Computed values

I4/mmm Na2HgO2(001) on P3121 GeO2(01-11), fit 2 | r²SCAN+rVV10 | shortest distance across: 2.35 Å
fcc Au (111)/orthorhombic LaAsTe (001) junction | r²SCAN+rVV10 | shortest distance across: 2.73 Å | interface dipole: 1.31 eV
D03 LaMg3 (100)/pyrochlore La2Sn2O7 (100) junction | r²SCAN+rVV10 | shortest distance across: 2.26 Å
tetragonal MoSi2 (101)/monoclinic As2Se3 (010) junction | r²SCAN+rVV10 | shortest distance across: 2.26 Å | interface dipole: 0.310 eV